TiNiAl4(010) (Amm2), slab thickness = 5.9 Å / rSCAN / electron work function 4.3 eV
hafnium mononitride(10-10) (P63/mmc), slab thickness = 8.1 Å / GGA-PBEsol / electron work function 3.8 eV; vs measured: HfN (Fm-3m): work function 3.7 eV
CoNiB2(100) (Pmn21), slab thickness = 4.5 Å / LDA / electron work function 5.5 eV
TiSSe (P3m1), sheet, 3 layers / PBE+D3(BJ) (remark: doubtful) / electron work function 5.4 eV
TiMoSi2 (Pmn21), (100) surface, 5.9 Å film / GGA-PBEsol / electron work function 4.5 eV
Mg2ZnO3, (001) film, about 9 Å thick ({110} on the underlying cubic axes), with Cu for the outermost Mg / LDA / electron work function 6.0 eV
ordered WGe0.5Si1.5(010) (Amm2), slab thickness = 6.9 Å / GGA-PBEsol / electron work function 4.4 eV
CsCl-type RuTi(110), slab thickness = 10.9 Å / revPBE / electron work function 4.3 eV
TiGeS2Se2, 2D slab / GGA-PBEsol (remark: doubtful) / electron work function 5.9 eV
GaAlSb2 (Cm), (010) surface, 11.2 Å film / PW91 / electron work function 4.3 eV
ThCr2Si2-type BaPd2As2 (I4/mmm), (100) surface, 8.9 Å film / GGA-PBEsol / electron work function 3.7 eV
SrNi2Ge2 (I4/mmm), (100) surface, 8.3 Å film / vdW-DF-C09 / electron work function 3.7 eV
Mn2CuAl(110) (Pmmm), slab thickness = 8.6 Å / GGA-PBEsol / electron work function 4.6 eV
WMoGeSi3(010) (Amm2), slab thickness = 9.2 Å / GGA-PBE / electron work function 4.3 eV
Zn2PBr (R3m), 2D slab, 3-layer / PBE+D3(BJ) (remark: doubtful) / electron work function 4.1 eV
ScAu2(001) (I4/mmm), slab thickness = 17.6 Å / r²SCAN / electron work function 4.8 eV